Tl<sub>2</sub>GaTiCl<sub>6</sub> [P-1]
functional: r2SCAN+U+rVV10
occupation n_6s per Tl atom: 2.0
barycentre of the filled part of the Tl 6s band referenced to the valence band edge E<sub>v</sub>: -4.19 eV
occupation n_6p per Tl atom: 0.7
occupation n_4s per Ga atom: 1.9
barycentre of the filled part of the Ga 4s band referenced to the valence band edge E<sub>v</sub>: -3.11 eV
occupation n_4p per Ga atom: 0.9

YMnCuSi<sub>2</sub> [I-4m2]
functional: DFT (r2SCAN)
volume per atom: 16.3 Å³/atom

Tm<sub>2</sub>H<sub>2</sub>BrCl<sub>3</sub> [P3m1]
functional: r2SCAN+rVV10 shifted to the HSE06 gap
ordinary index n<sub>o</sub> at 589 nm (E ⊥ c): 2.07
c-axis refractive index at 589 nm: 1.97

La<sub>6</sub>IrGa<sub>2</sub> [Amm2]
functional: DFT (r2SCAN)
width of the hyperbolic frequency range: 0.00 eV
⟨ε<sub>2</sub>^inter⟩ (800–2500 nm): 50

manganese(II) metaphosphate [C2/c]
functional: r2SCAN+U
d(log moment)/d(log volume): 0.03
bulk modulus: 54.8 GPa

Sr2Pd3 [Cmce]
functional: DFT (r2SCAN)
interband ε<sub>2</sub> at 0.5 eV: 22
interband ε<sub>2</sub> at 0.75 eV: 21
interband ε<sub>2</sub> at 1 eV: 23
interband ε<sub>2</sub> at 1.25 eV: 27
interband ε<sub>2</sub> at 1.5 eV: 21
interband ε<sub>2</sub> at 2 eV: 12

Tl<sub>5</sub>PS<sub>4</sub>F<sub>2</sub> [Amm2]
functional: r2SCAN+rVV10
conduction-band density-of-states effective mass: 0.58 m0
N<sub>C</sub> (300 K): 1.1e+19 per cm³
energy separation to the next conduction band: 0.71 eV
hole effective mass m<sub>p</sub>*: 1.1 m0
hole density-of-states effective mass: 1.6 m0
N<sub>V</sub> (300 K): 5.2e+19 per cm³

C17H19ClN2S [Pc]
functional: r2SCAN+rVV10
heat of formation: -0.10 eV atom⁻¹

C20H20CoN6O10 [P-1]
functional: r2SCAN+rVV10
Curie–Weiss temperature: -1.7 K

BaIr<sub>2</sub>Ge<sub>2</sub> [Fddd]
functional: DFT (r2SCAN)
⟨V<sub>Bader</sub>⟩(Ba): 25.5 Å3
⟨V<sub>Bader</sub>⟩(Ir): 23.7 Å3
⟨V<sub>Bader</sub>⟩(Ge): 17.8 Å3

ordered Sr<sub>0.5</sub>Ca<sub>0.5</sub>Zn [Amm2]
functional: DFT (r2SCAN)
⟨V<sub>Bader</sub>⟩(Sr): 23.4 Å3
⟨V<sub>Bader</sub>⟩(Ca): 18.3 Å3
⟨V<sub>Bader</sub>⟩(Zn): 36.8 Å3

Li<sub>2</sub>La<sub>3</sub>CmSb<sub>2</sub>O<sub>12</sub> [P1]
functional: DFT (r2SCAN)
⟨V<sub>Bader</sub>⟩(Li): 3.1 Å3
⟨V<sub>Bader</sub>⟩(La): 17.9 Å3
average Bader volume of Cm: 17.0 Å3
⟨V<sub>Bader</sub>⟩(Sb): 8.6 Å3
⟨V<sub>Bader</sub>⟩(O): 13.5 Å3